O-deficient, Sb-doped monoclinic Hf$_{0.5}$Zr$_{0.5}$O$_{2}$ (P21/c), 6.25% of cation sites holding Sb and 1.56% of O sites empty for charge neutrality, zero pressure, one Hf$_{15}$Zr$_{15}$Sb$_{2}$O$_{63}$ SQS
functional: r2SCAN+rVV10
mean q$_{B}$(Sb): 2.03 e
mean q$_{B}$(Hf): 2.72 e
mean q$_{B}$(Zr): 2.68 e
mean q$_{B}$(O): -1.35 e